DFT results

Calculations on Na3Ga3GeO8 (R-3m) with DFT (r2SCAN) yield an energy offset between the first and second valence bands of 0.03 eV.
With DFT (r2SCAN), we obtain for CaSbO2I (Cmcm) an energy offset between the first and second valence bands of 0.75 eV.
Calculations on Ba2ScNbS6 (R-3m) with DFT (r2SCAN) yield an energy offset between the first and second valence bands of 0.07 eV.
With DFT (r2SCAN), we obtain for BaSrZn2O2Te2 (P3m1) an energy offset between the first and second valence bands of 0.00 eV.
Calculations on FrAu3S2 (P-3m1) with r2SCAN+rVV10 yield an energy offset between the first and second valence bands of 0.00 eV.
Calculations on KDyMgCl6 (P-31c) with r2SCAN+rVV10 yield an energy offset between the first and second valence bands of 0.00 eV.
Calculations on RbMgScO3 (Cmcm) with DFT (r2SCAN) yield an energy offset between the first and second valence bands of 0.04 eV.
With r2SCAN+rVV10, we obtain for CsSmCdSe3 (Cmcm) an energy offset between the first and second valence bands of 0.01 eV.
Calculations on C2H5N3O4S2 (P212121) with r2SCAN+rVV10 yield an energy offset between the first and second valence bands of 0.00 eV.
Calculations on C14H15N5S (P-1) with r2SCAN+rVV10 yield an energy offset between the first and second valence bands of 0.53 eV.
Calculations on NH4PH2S2 (Cmme) with r2SCAN+rVV10 yield an energy offset between the first and second valence bands of 0.07 eV.
Calculations on NaBiMgS3 (P21/m) with DFT (r2SCAN) yield an energy offset between the first and second valence bands of 0.21 eV.
With r2SCAN+rVV10, we obtain for K2TiBr4F2 (C2/m) an energy offset between the first and second valence bands of 0.27 eV.
Calculations on K2LiAsS4 (Fddd) with r2SCAN+rVV10 yield an energy offset between the first and second valence bands of 0.00 eV.
With r2SCAN+rVV10, we obtain for α-P4S4 an energy offset between the first and second valence bands of 0.01 eV.
With r2SCAN+rVV10, we obtain for C5H3Ag2N2O5V (P-1) an energy offset between the first and second valence bands of 0.02 eV.